Calculated properties

a free-standing (001) film of 6 cation layers cut from polar orthorhombic (Pca21) Hf0.5Zr0.5O2, polar axis c, Hf and Zr in alternate planes, 1×2 cell, with 2 × (OH⁻ added on the positive face and H⁺ added on the negative face), doped with 2 Gd for Hf and 1 O vacancy per 53 Å² cell, dopants in the middle layers by r²SCAN+rVV10 (remark: not checked against measurements; the doped film is only metastable) -> mean change on doping in the bond vectors of cation layer 1 (counted from the polarization's positive face) 0.04 Å, mean change on doping in the bond vectors of cation layer 2 (counted from the polarization's positive face) 0.05 Å, mean change on doping in the bond vectors of cation layer 3 (counted from the polarization's positive face) 0.18 Å, mean change on doping in the bond vectors of cation layer 4 (counted from the polarization's positive face) 0.38 Å, mean change on doping in the bond vectors of cation layer 5 (counted from the polarization's positive face) 0.36 Å, mean change on doping in the bond vectors of cation layer 6 (counted from the polarization's positive face) 0.18 Å